DFT results

When one Ir atom on free-standing graphene with a trivacancy is calculated with r2SCAN+rVV10 (remark: not checked against measurements; the atom falls into the opening, which then holds it; leaving the opening costs more), the out-of-plane migration barrier through the layer from the landing site is 0.00 eV.
We ran PBE0-D3(BJ)//ωB97X-D3(BJ) on gaseous Cu(NMe2) (name: (dimethylamido)copper) (remark: not checked against measurements) and found that its vertical ionization energy is 6.92 eV, its vertical electron affinity is 0.79 eV, its adiabatic EA is 0.88 eV and its vertical electron detachment energy of the anion is 0.98 eV.
We ran rev-vdW-DF2 on SiH2OCH(CH2N(CH3)2)(CH3) adsorbed on Si-terminated NiSi2(111) (remark: this method missed its lab check) and found that its ΔE_form against gas-phase CH₄, NH₃, H₂O, SiH₄ and H₂ is 2.33 eV.
We ran HISS on N occupying the oxygen site in a-Ga₂O₃ (O site originally coordinated by three Ga at 1.86, 1.86 and 1.91 Å, Fermi level at the CBM, relative to ½N₂ and ½O₂) (remark: a learned potential made the glass; not checked against measurements, and a related check on crystals missed; one site in one model; includes a lasting rearrangement of the glass) and found that its E^f (q = +1) is 6.24 eV.
We ran ωB97M-V/SMD//B3LYP-D4 on the aq. reaction producing SiH₂F(OH) + SiH(GeH₃)₂(SiH₃) from HF + Si(GeH₃)₂(SiH₃)(SiH₂OH) (in pure water, 1 M undissociated molecules, continuum solvation only) (remark: checked against only a few measurements; the continuum hydrates HF too weakly) and found that its reaction free energy at 25 °C is -137.3 kJ mol⁻¹ and its ΔE_rxn (electronic) is -127.4 kJ mol⁻¹.
When an O atom (bonded to 1 Ga and 3 Zn; 2.63 Å from the defect) at an O vacancy (charge 0; the missing O was bonded to 2 In and 2 Zn; nearest metals In at 1.7 Å, In at 2.2 Å, Zn at 2.2 Å, Zn at 2.6 Å and In at 3.4 Å) in non-crystalline In–Ga–Zn oxide with [In]:[Ga]:[Zn] = 4:2:3 is calculated with r²SCAN (remark: not checked against measurements; a learned potential made the glass; with the core hole its sign may differ), the O 1s binding energy shift in the initial-state approximation, relative to the O mean in the pristine film is 0.53 eV and the initial-state contribution to the O 1s binding energy shift, referenced to the same atom with no defect present is 0.40 eV.
When the Sc adatom on the CrB-type ScSi(001) surface with mixed Sc/Si termination (ideal truncation of the bulk crystal) is calculated with r²SCAN (remark: not checked against measurements; may include the magnetism of the slab's underside; uses lower magnetic states in which it wasn't relaxed), the jump attempt frequency along [100] in Vineyard's harmonic transition state theory is 23 THz and the imaginary frequency of the transition state for diffusion along [100] (absolute value) is 0.9 THz.
When the Zn + Cd system (two neutral atoms in free space) (pair potential normalized to the Coulomb repulsion of the bare nuclei, lowest electronic state obtained) is calculated with scalar-relativistic r2SCAN (remark: not checked against measurements), the screening function at an interatomic distance of 0.8 Å is 0.0156, the screening function at an interatomic distance of 0.9 Å is 0.0111, the screening function at an interatomic distance of 1 Å is 0.00795, the screening function at an interatomic distance of 1.1 Å is 0.00559, the screening function at an interatomic distance of 1.2 Å is 0.00389 and the screening function at an interatomic distance of 1.3 Å is 0.00271.